Simulation summary

clean TiN(100) surface, ordered monolayer of the phosphonic acid C6H7O3P (R-PO(OH)2 → RPO3H* + ½ H2, R = phenyl), 4.48 molecules/nm², 2 per cell / rev-vdW-DF2 (remark: this kind of calculation missed its lab check; such changes were mostly too negative) / work function shift ΔΦ on coating: 0.07 eV
clean Ta(110), ordered monolayer of the carboxylic acid C9H18O2 (R-COOH → RCOO* + ½ H2, R = octyl), 5.21 molecules/nm², 2 per cell / optB88-vdW on rev-vdW-DF2 geometries (remark: this kind of calculation missed its lab check; such changes were mostly too negative; noisy by about 0.05 eV; a carboxylate has bent over, and binds through its carbon too) / work function shift ΔΦ on coating: -1.52 eV
clean W(110), ordered monolayer of the carboxylic acid C3H6O2 (R-COOH → RCOO* + ½ H2, R = ethyl), 3.54 molecules/nm², 1 per cell / r2SCAN+rVV10 on rev-vdW-DF2 geometries (remark: this kind of calculation missed its lab check; such changes were mostly too negative; a carboxylate has bent over, and binds through its carbon too) / work function shift ΔΦ on coating: -1.52 eV
bare m-HfO₂(001) surface, ordered monolayer of the thiol C18H38S (R-SH → RS* + H*, R = octadecyl, H* on a surface anion), 3.79 molecules/nm², 1 per cell / rev-vdW-DF2 (remark: this kind of calculation missed its lab check; such changes were mostly too negative) / Φ_coated − Φ_uncoated (step in E_vac at zero band bending): -1.22 eV
bare monoclinic ZrO2(-111), ordered monolayer of the phosphonic acid C8H19O3P (R-PO(OH)2 → RPO3H* + H*, R = octyl, H* on a surface anion), 2.25 molecules per nm², 1 per cell / r2SCAN+rVV10 on rev-vdW-DF2 geometries (remark: this kind of calculation missed its lab check; such changes were mostly too negative; protons moved, so the layer isn't quite the equation's product) / Φ_coated − Φ_uncoated (step in E_vac at zero band bending): -1.04 eV
clean Mo(110), ordered monolayer of the amine C12H27N (R-NH2 → RNH2*, R = dodecyl), 4.77 molecules/nm², 1 per cell / rev-vdW-DF2 (remark: this kind of calculation missed its lab check; such changes were mostly too negative) / work function shift ΔΦ on coating: -2.70 eV
clean Ru(0001), ordered monolayer of the carboxylic acid C13H26O2 (R-COOH → RCOO* + ½ H2, R = dodecyl), 3.97 molecules/nm², 1 per cell / r2SCAN+rVV10 on rev-vdW-DF2 geometries (remark: this kind of calculation missed its lab check; such changes were mostly too negative) / work function shift ΔΦ on coating: -1.73 eV
clean (0001) facet of α-phase Al₂O₃, ordered monolayer of the thiol C12H10S (R-SH → RS* + H*, R = biphenyl-4-yl, H* on a surface anion), 2.56 molecules/nm², 1 per cell / BEEF-vdW on rev-vdW-DF2 geometries (remark: this kind of calculation missed its lab check; such changes were mostly too negative) / Φ_coated − Φ_uncoated (step in E_vac at zero band bending): -0.52 eV